Simulation summary

compound	space group	case	observed	functional	remark	result
Bi2OSF2	Pmc21	Sn substituting for Bi (7-fold site), 1 in 8	-	rVV10	-	net spin moment of the cell 1 μB; largest spin moment on one atom 0.153 μB
molybdenum(IV) telluride	P6₃mc	ultrathin sheet, 3 monolayers	MoTe2 (P63/mmc): ionisation energy 4.9 eV ((0001) face, photoemission)	rVV10	doubtful	ionization potential 4.86 eV
Ba₃Au₂Zn₂P₄	P3̄m1	neutral phosphorus on the gold site, 33 atoms per supercell	-	r2SCAN meta-GGA	-	density of states within about 0.4 eV of the Fermi level 0.164 states/eV per atom
RhPt5Pd4	P4/mmm	(101) surface, 10.9 Å film	-	r2SCAN meta-GGA	-	work function 4.98 eV
Bi₂In₂Sb₂Te₉	C2/m	ultrathin sheet, 1L nanosheet	-	HSE12s	-	theoretical smallest direct gap 0.997 eV
D022 NbPd₃	-	magnesium-on-palladium substitution (site 2 of 2), 1 out of 27	-	r2SCAN meta-GGA	-	substitution energy 0.55 eV
chalcopyrite silver aluminum diselenide	-	titanium-on-aluminum substitution, 1 out of 10	-	PBEsol+SOC	-	net spin moment of the cell 0.984 μB; largest spin moment on one atom 0.808 μB; largest orbital moment on one atom, in size 0.028 μB
2H-barium nickel trioxide	P6₃/mmc	molybdenum-on-nickel substitution, doped with 12.5% molybdenum	-	r²SCAN+rVV10	-	net spin moment of the cell 2 μB; largest spin moment on one atom 0.761 μB
ZrTiSe₄	P2/m	tungsten-on-zirconium substitution, 1 out of 4	-	DFT-LDA	-	density of states within about 0.4 eV of the Fermi level 0.454 states/eV per atom
Hf₂TaTe₆	C2/m	ultrathin sheet, 1L nanosheet	-	rev-vdW-DF2	-	density of states within about 0.2 eV of the Fermi level 0.468 states/eV per atom
PdAl₂	Fm3̄m	molybdenum-on-aluminum substitution, 1 out of 32	-	optB88-vdW	doubtful: it includes the strain energy of another functional's geometry	substitution energy 2.75 eV
YNi3AlTl	Imma	-	-	LAK	doubtful: it includes the strain energy of another functional's geometry	formation energy -0.13 eV/atom